| Formula | Case | Theory | Remark | ¹¹⁵In NMR quadrupolar coupling parameter C_Q [MHz] | Quadrupole asymmetry parameter η |
|---|---|---|---|---|---|
| amorphous In-Zn-O with In:Zn = 5:1 | In atom (bonded to 6 O; 3.67 Å from the defect) at an O vacancy holding one H (charge +1; as H on metal; the missing O was bonded to 2 In and 1 Zn; nearest metals Zn at 1.9 Å, In at 2.2 Å, In at 2.6 Å, Zn at 2.7 Å and In at 3.3 Å) | r²SCAN | such values missed their lab check, which had only other elements; a learned potential made the glass; includes a lasting rearrangement of the glass | 107 | 0.47 |